Computed values

| compound | symmetry | system | method | remark | result |
|---|---|---|---|---|---|
| hexagonal Hf | P63/mmc | interstitial B atom, lowest-energy site, B coordinated by 6 Hf | DFT (r2SCAN) | rough, from a coarse k-mesh | relaxation volume 10.7 Å³ |
| wurtzite ZnO | P63mc | Ag on Zn's site next to Sn on Zn's site, in its lowest form at each charge | DFT (r2SCAN) | not checked against measurements | V_rel (q = +1, E_F = VBM) 18.1 Å³; relaxation volume in charge state +1 with the Fermi level at the conduction band minimum 19.8 Å³; ∂E^f/∂ε_biax, (001) plane, tensile ε > 0, q = +1, E_F = VBM -265 meV/%; lowest slope of formation energy vs. tensile strain among defect orientations, uniaxial stress along [100], charge +1, Fermi level at the valence band maximum -81 meV/%; strain coefficient of the formation energy (tension positive) for uniaxial loading along [100] with free lateral relaxation, most positive over orientations, charge +1, Fermi level at E_V -64 meV/% |
| hexagonal WC | P-6m2 | migration of the B interstitial, on the way B takes a site of C and pushes that atom out, at the highest saddle for diffusion within the (001) plane, B next to 1 C, host C displaced off the lattice sites | DFT (r2SCAN) | rough, from a coarse k-mesh | relaxation volume 7.5 Å³ |
| β-Ga2O3 | - | Mg substituting for Ga paired with Sn substituting for Ga, lowest formation energy configuration for each q | hybrid DFT (HSE06) | not checked against measurements | V_rel (q = +1, E_F = VBM) 10.0 Å³; relaxation volume in charge state +1 with the Fermi level at the conduction band minimum 17.4 Å³ |
| orthorhombic TiSi2 | Cmcm | interstitial N atom paired with a Si vacancy, vacancy on the 4c Si site whose nearest neighbor is Si at 2.51 Å, in a hole beside the vacant site | DFT (r2SCAN) | - | relaxation volume in a 216-site supercell 2.9 Å³; shortest defect–Si distance 1.76 angstrom; d(N–vac) 2.26 angstrom; net atomic charge of the N defect atom from Bader analysis -2.22 e |
| B1 MgO | - | B substituting for Mg paired with Li substituting for Mg, lowest formation energy configuration for each q | DFT (r2SCAN) | not checked against measurements | V_rel (q = -1, E_F = VBM) 1.0 Å³; relaxation volume in charge state -1 with the Fermi level at the conduction band minimum -8.8 Å³ |
| wurtzite BeO | P63mc | Li on Be's site next to interstitial H, in its lowest form at each charge | DFT (r2SCAN) | not checked against measurements | relaxation volume ΔV_rel of the 0 charge state 6.9 Å³; slope of the defect formation energy versus biaxial strain in the (001) plane (tensile positive) for charge state 0 -181 meV/%; lowest slope of formation energy vs. tensile strain among defect orientations, uniaxial stress along [100], charge 0 -72 meV/%; dE_f/dε for uniaxial stress ∥ [100] (ε > 0 in tension, q = 0, max. over orientations) -66 meV/% |
| orthorhombic ZrSi2 | Cmcm | migration of the B interstitial, B displacing Si from its lattice site at rest, top saddle point for migration within (010), 2 Si + 1 Zr neighbours, Si host atoms off their ideal sites | DFT (r2SCAN) | rough, from a coarse k-mesh | relaxation volume 11.6 Å³ |
| 4H-SiC | P63mc | Al on Si's site next to interstitial O, in its lowest form at each charge | hybrid DFT (HSE06) | not checked against measurements | V_rel (q = -1, E_F = VBM) 13.7 Å³; relaxation volume in charge state -1 with the Fermi level at the conduction band minimum 13.4 Å³; ∂E^f/∂ε_biax, (001) plane, tensile ε > 0, q = -1, E_F = VBM -439 meV/%; lowest slope of formation energy vs. tensile strain among defect orientations, uniaxial stress along [100], charge -1, Fermi level at the valence band maximum -243 meV/%; strain coefficient of the formation energy (tension positive) for uniaxial loading along [100] with free lateral relaxation, most positive over orientations, charge -1, Fermi level at E_V -35 meV/% |
| diamond cubic Si | Fd-3m | B on a lattice site paired with Se on a lattice site, lowest formation energy configuration for each q | DFT (r2SCAN) | - | V_rel (q = +1, E_F = VBM) -10.0 Å³; relaxation volume in charge state +1 with the Fermi level at the conduction band minimum -12.8 Å³; ∂E^f/∂ε_biax, (001) plane, tensile ε > 0, q = +1, E_F = VBM 77 meV/%; lowest slope of formation energy vs. tensile strain among defect orientations, uniaxial stress along [110], charge +1, Fermi level at the valence band maximum 22 meV/%; strain coefficient of the formation energy (tension positive) for uniaxial loading along [110] with free lateral relaxation, most positive over orientations, charge +1, Fermi level at E_V 50 meV/% |
| rutile GeO2 | P42/mnm | As on Ge's site next to Si on Ge's site, in its lowest form at each charge | hybrid DFT (HSE06) | not checked against measurements | V_rel (q = -1, E_F = VBM) 5.8 Å³; relaxation volume in charge state -1 with the Fermi level at the conduction band minimum -2.6 Å³; ∂E^f/∂ε_biax, (001) plane, tensile ε > 0, q = -1, E_F = VBM -80 meV/%; rate of change of formation energy with axial tensile strain, stress applied along [100] only, charge -1, electron chemical potential at the valence band maximum -22 meV/% |
| β-Si3N4 | P63/m | interstitial Fe atom, lowest formation energy configuration for each q | DD-r2SCAN | not checked against measurements | relaxation volume ΔV_rel of the 0 charge state 1.5 Å³ |
| fcc Pt | - | Sn–vacancy pair, at the lowest point of the migration energy curve | DFT (PBEsol) | this method missed its lab check | relaxation volume -2.7 Å³ |
| alpha-quartz SiO2 | - | Sn substituting for Si paired with Zr substituting for Si, lowest formation energy configuration for each q | DD-r2SCAN | not checked against measurements | V_rel (q = +1, E_F = VBM) 15.0 Å³; relaxation volume in charge state +1 with the Fermi level at the conduction band minimum 35.7 Å³ |
| HfZrO4 | Pc | Y substituting for Zr paired with an O vacancy, ordered alloy, lowest-energy configuration for each charge state | DFT (r2SCAN) | not checked against measurements | V_rel (q = +1, E_F = VBM) 4.6 Å³; relaxation volume in charge state +1 with the Fermi level at the conduction band minimum 6.7 Å³; ∂E^f/∂ε_biax, (001) plane, tensile ε > 0, q = +1, E_F = VBM -43 meV/%; rate of change of formation energy with axial tensile strain, stress applied along [100] only, charge +1, electron chemical potential at the valence band maximum -28 meV/% |
| rhombohedral perovskite LaAlO3 | - | Zn substituting for Al, lowest formation energy configuration for each q | DFT (r2SCAN) | rough, as the host's stress is far from linear; not checked against measurements | V_rel (q = -1, E_F = VBM) 9.3 Å³; relaxation volume in charge state -1 with the Fermi level at the conduction band minimum 10.2 Å³; ∂E^f/∂ε_biax, (001) plane, tensile ε > 0, q = -1, E_F = VBM -196 meV/%; rate of change of formation energy with axial tensile strain, stress applied along [100] only, charge -1, electron chemical potential at the valence band maximum -44 meV/% |
| zinc-blende ZnS | - | interstitial Ni atom, at the lowest point of the migration energy curve | hybrid DFT (HSE06) | not checked against measurements | relaxation volume ΔV_rel of the 0 charge state 6.7 Å³ |
| BN | F-43m | interstitial Mn, in the lowest form on its migration path | DFT (r2SCAN) | a rival form or path lies close; not checked against measurements | V_rel (q = +2, E_F = VBM) 15.2 Å³; relaxation volume in charge state +2 with the Fermi level at the conduction band minimum 16.3 Å³ |
| wurtzite GaN | P63mc | Li on Ga's site next to P on N's site, in its lowest form at each charge | DD-r2SCAN | not checked against measurements | V_rel (q = -1, E_F = VBM) 11.8 Å³; relaxation volume in charge state -1 with the Fermi level at the conduction band minimum 5.7 Å³; ∂E^f/∂ε_biax, (001) plane, tensile ε > 0, q = -1, E_F = VBM -311 meV/%; rate of change of formation energy with axial tensile strain, stress applied along [100] only, charge -1, electron chemical potential at the valence band maximum -105 meV/% |
| baddeleyite-type HfO2 | - | F substituting for O paired with Lu substituting for Hf, lowest formation energy configuration for each q | hybrid DFT (HSE06) | not checked against measurements | V_rel (q = -1, E_F = VBM) 7.1 Å³; relaxation volume in charge state -1 with the Fermi level at the conduction band minimum 7.0 Å³ |
| C-type Y2O3 | - | Ge substituting for Y paired with N substituting for O, lowest formation energy configuration for each q | hybrid DFT (HSE06) | not checked against measurements | relaxation volume ΔV_rel of the 0 charge state -9.1 Å³; (dE_f/dε_∥)_min over orientations, (001) biaxial strain, tension positive, q = 0 52 meV/%; (dE_f/dε_∥)_max over orientations, (001) biaxial strain, tension positive, q = 0 106 meV/%; lowest slope of formation energy vs. tensile strain among defect orientations, uniaxial stress along [110], charge 0 -6 meV/%; dE_f/dε for uniaxial stress ∥ [110] (ε > 0 in tension, q = 0, max. over orientations) 47 meV/% |
| bixbyite In2O3 | Ia-3 | interstitial vanadium atom, at the lowest point of the migration energy curve | DD-r2SCAN | not checked against measurements | V_rel (q = +3, E_F = VBM) 10.7 Å³; relaxation volume in charge state +3 with the Fermi level at the conduction band minimum 27.8 Å³ |
| baddeleyite (ZrO2) | - | Cl substituting for O paired with Sc substituting for Zr, lowest formation energy configuration for each q | DD-r2SCAN | not checked against measurements | relaxation volume ΔV_rel of the 0 charge state 3.5 Å³; slope of the defect formation energy versus biaxial strain in the (001) plane (tensile positive) for charge state 0 -195 meV/%; dE_f/dε (uniaxial stress ∥ [100], tensile ε > 0, q = 0) -10 meV/% |
| cubic BAs | F-43m | interstitial Hf atom, at the lowest point of the migration energy curve | DD-r2SCAN | not checked against measurements | relaxation volume ΔV_rel of the 0 charge state 27.7 Å³ |
| hexagonal Ta2AlC | P63/mmc | interstitial B atom, ground-state site, B displaces host C from its site, 6-fold Ta coordination, ejected C off the lattice | DFT (r2SCAN) | rough, from a coarse k-mesh | relaxation volume 7.0 Å³ |
| hafnon (HfSiO4) | - | N substituting for O paired with an interstitial H atom, lowest formation energy configuration for each q | hybrid DFT (HSE06) | not checked against measurements | relaxation volume ΔV_rel of the 0 charge state 3.1 Å³; slope of the defect formation energy versus biaxial strain in the (001) plane (tensile positive) for charge state 0 -62 meV/%; lowest slope of formation energy vs. tensile strain among defect orientations, uniaxial stress along [100], charge 0 -49 meV/%; dE_f/dε for uniaxial stress ∥ [100] (ε > 0 in tension, q = 0, max. over orientations) -10 meV/% |
| alpha-Al2O3 | - | La substituting for Al, lowest formation energy configuration for each q | DD-r2SCAN | not checked against measurements | V_rel (q = +2, E_F = VBM) 20.7 Å³; relaxation volume in charge state +2 with the Fermi level at the conduction band minimum 36.8 Å³ |
| hexagonal La2O3 | P-3m1 | Hf on La's site next to interstitial O, in its lowest form at each charge | HSEsol | not checked against measurements | V_rel (q = +1, E_F = VBM) 3.3 Å³; relaxation volume in charge state +1 with the Fermi level at the conduction band minimum 3.4 Å³; ∂E^f/∂ε_biax, (001) plane, tensile ε > 0, q = +1, E_F = VBM 53 meV/%; lowest slope of formation energy vs. tensile strain among defect orientations, uniaxial stress along [100], charge +1, Fermi level at the valence band maximum -31 meV/%; strain coefficient of the formation energy (tension positive) for uniaxial loading along [100] with free lateral relaxation, most positive over orientations, charge +1, Fermi level at E_V 68 meV/% |
| diamond-cubic Ge | Fd-3m | Bi on a lattice site paired with S on a lattice site, lowest formation energy configuration for each q | DFT (r2SCAN) | - | V_rel (q = -1, E_F = VBM) 17.2 Å³; relaxation volume in charge state -1 with the Fermi level at the conduction band minimum 9.7 Å³; min. slope of formation energy vs. (001) biaxial tensile strain across orientational variants of the defect, q = -1, E_F = VBM -150 meV/%; maximum dE_f/dε over defect orientations for biaxial tensile strain in the (001) plane, q = -1, E_F at the VBM -1 meV/%; lowest slope of formation energy vs. tensile strain among defect orientations, uniaxial stress along [110], charge -1, Fermi level at the valence band maximum -93 meV/%; strain coefficient of the formation energy (tension positive) for uniaxial loading along [110] with free lateral relaxation, most positive over orientations, charge -1, Fermi level at E_V 18 meV/% |
| cubic Sc2O3 | Ia-3 | interstitial Ar atom, at the lowest point of the migration energy curve | DFT (r2SCAN) | not checked against measurements | relaxation volume ΔV_rel of the 0 charge state 20.0 Å³ |
| hexagonal V2AlC | P63/mmc | one O atom captured by the Al monovacancy, O coordinated by 2 Al and 2 V | DFT (r2SCAN) | rough, from a coarse k-mesh | relaxation volume 0.8 Å³ |
| GaSb-I | - | Te substituting for Sb, lowest formation energy configuration for each q | DD-r2SCAN | not checked against measurements | V_rel (q = +1, E_F = VBM) 6.3 Å³; relaxation volume in charge state +1 with the Fermi level at the conduction band minimum 29.6 Å³; ∂E^f/∂ε_biax, (001) plane, tensile ε > 0, q = +1, E_F = VBM -25 meV/%; rate of change of formation energy with axial tensile strain, stress applied along [110] only, charge +1, electron chemical potential at the valence band maximum -12 meV/% |